DFT results

[optB88-vdW] L12 Pt3In in Pm-3m, +2.25% uniaxial strain along [111]: frequency of the lowest Γ-point optical mode (negative values denote imaginary frequencies) = 85.81 cm^-1
[DFT-HSE06] tetragonal Sc3S4 in I4/mmm, #139: frequency of the lowest Γ-point optical mode (negative values denote imaginary frequencies) = 144.6 cm^-1
[DFT-r2SCAN] trigonal CaScLi2Ga2 in P-3m1, #164: frequency of the lowest Γ-point optical mode (negative values denote imaginary frequencies) = 92.56 cm^-1
[r²SCAN+D4] rhombohedral BaMg2P2O8 in R-3, #148: frequency of the lowest Γ-point optical mode (negative values denote imaginary frequencies) = 95.22 cm^-1, mean electronic dielectric constant ε∞ = 2.756, long-wavelength index of refraction (isotropic average) = 1.660, ne − no = -0.003
[SevenNet-0 (machine-learned potential)] trigonal NbVW in P-3m1, #164, +5.4% shear strain between [0001] and [1-100]: frequency of the lowest Γ-point optical mode (negative values denote imaginary frequencies) = 74.99 cm^-1
[DFT-PBEsol] rhombohedral ordered Ga0.5Al0.5Sb in R3m, #160: frequency of the lowest Γ-point optical mode (negative values denote imaginary frequencies) = 45.32 cm^-1, isotropic average of the lattice thermal conductivity tensor at 300 K = 32.80 W m⁻¹ K⁻¹, basal-plane (⊥ c) lattice thermal conductivity at T = 300 K = 32.27 W m⁻¹ K⁻¹, κL along the c axis at 300 K = 33.86 W m⁻¹ K⁻¹, average lattice thermal conductivity of the isotopically pure crystal at 300 K = 33.46 W m⁻¹ K⁻¹
[HSEsol] BaCaZn2Si2 in P-3m1, on the lattice of BaCaZn2Ge2: frequency of the lowest Γ-point optical mode (negative values denote imaginary frequencies) = 85.03 cm^-1
[PET-OMAD-S (machine-learned potential)] hexagonal MoPt5 in P-62m, #189: frequency of the lowest Γ-point optical mode (negative values denote imaginary frequencies) = 75.08 cm^-1
[HSE06+D3] orthorhombic LuScTe2BrCl in Pmm2, #25, -1.5% biaxial strain in the (001) plane: frequency of the lowest Γ-point optical mode (negative values denote imaginary frequencies) = 45.14 cm^-1
[DFT-r2SCAN] rhombohedral Sb3S2 in R-3m, #166: frequency of the lowest Γ-point optical mode (negative values denote imaginary frequencies) = 29.06 cm^-1
[DFT-PBEsol] Hf4PtZn in Cmmm: frequency of the lowest Γ-point optical mode (negative values denote imaginary frequencies) = 53.04 cm^-1
[DFT-r2SCAN] InAlN2 in R-3m, at 3 GPa: frequency of the lowest Γ-point optical mode (negative values denote imaginary frequencies) = 196.3 cm^-1, basal-plane (⊥ c) lattice thermal conductivity at T = 300 K = 15.02 W m⁻¹ K⁻¹
[DFT-r2SCAN] rhombohedral CsRbHCl in R3m, #160: frequency of the lowest Γ-point optical mode (negative values denote imaginary frequencies) = 50.70 cm^-1
[DFT-PBEsol] HgTl2PbCl4 in C2/m: frequency of the lowest Γ-point optical mode (negative values denote imaginary frequencies) = 15.93 cm^-1
[PET-OMat-S (machine-learned potential)] LuAl2Si2 in P-3m1, -0.8% biaxial strain in the (0001) plane: frequency of the lowest Γ-point optical mode (negative values denote imaginary frequencies) = 146.2 cm^-1
[DFT-r2SCAN] Heusler ZrPd2In: frequency of the lowest Γ-point optical mode (negative values denote imaginary frequencies) = 79.29 cm^-1
[DFT-PBEsol] monoclinic NaLiCdO2 in C2/m, #12: frequency of the lowest Γ-point optical mode (negative values denote imaginary frequencies) = 47.57 cm^-1
[DFT-PBEsol] hexagonal MoSiC2 in P63mc, #186: frequency of the lowest Γ-point optical mode (negative values denote imaginary frequencies) = 76.28 cm^-1
[DFT-PBEsol] tetragonal La3ZnIn2 in P4/mmm, #123, +2.25% biaxial strain in the (001) plane: frequency of the lowest Γ-point optical mode (negative values denote imaginary frequencies) = 60.47 cm^-1
[DFT-r2SCAN] rhombohedral Zr2Ir3Cd2 in R-3m, #166, +1.2% uniaxial strain along [1-100]: frequency of the lowest Γ-point optical mode (negative values denote imaginary frequencies) = 69.70 cm^-1
[BEEF-vdW] orthorhombic Y3TaSe7 in Cmcm, #63: frequency of the lowest Γ-point optical mode (negative values denote imaginary frequencies) = -96.41 cm^-1
[DFT (LDA)] cubic TiCo2Si in Fm-3m, #225: frequency of the lowest Γ-point optical mode (negative values denote imaginary frequencies) = 213.0 cm^-1
[DFT-HSE06] Fr2Ag3Cl5 in C2/m: frequency of the lowest Γ-point optical mode (negative values denote imaginary frequencies) = -46.90 cm^-1
[PET-OMAD-S (machine-learned potential)] SrPdCuGe2 in I-4m2, at 12 GPa: frequency of the lowest Γ-point optical mode (negative values denote imaginary frequencies) = 76.27 cm^-1
[PET-MAD-S 1.6 (machine-learned potential)] tetragonal Rb3AuI2 in I4/mmm, #139: frequency of the lowest Γ-point optical mode (negative values denote imaginary frequencies) = 17.60 cm^-1
[DFT-HSE06] hexagonal MoAs2 (molybdenum diarsenide) in P-6m2, #187: frequency of the lowest Γ-point optical mode (negative values denote imaginary frequencies) = 185.0 cm^-1
[DFT-PBEsol] RbBr3 in P-1: frequency of the lowest Γ-point optical mode (negative values denote imaginary frequencies) = 18.96 cm^-1
[Tersoff (force field)] hexagonal ordered Si0.5Ge0.5 in P-6m2, #187, +3.6% shear strain between [0001] and [11-20]: frequency of the lowest Γ-point optical mode (negative values denote imaginary frequencies) = 83.65 cm^-1
[DFT-r2SCAN] tetragonal Pb4CGe3 in P-4m2, #115, +3% biaxial strain in the (001) plane, other dimensions held: frequency of the lowest Γ-point optical mode (negative values denote imaginary frequencies) = 31.42 cm^-1
[DFT-HSE06] D022 VNi3 in I4/mmm, +0.8% uniaxial strain along [001]: frequency of the lowest Γ-point optical mode (negative values denote imaginary frequencies) = 199.2 cm^-1
[PET-MAD-S 1.6 (machine-learned potential)] Ba2Zn2SiGe in P-6m2: frequency of the lowest Γ-point optical mode (negative values denote imaginary frequencies) = 69.01 cm^-1
[DFT-PBEsol] orthorhombic Hf3PbO8 in Immm, #71, -3% biaxial strain in the (001) plane: frequency of the lowest Γ-point optical mode (negative values denote imaginary frequencies) = -38.29 cm^-1, mean electronic dielectric constant ε∞ = 5.134, long-wavelength index of refraction (isotropic average) = 2.266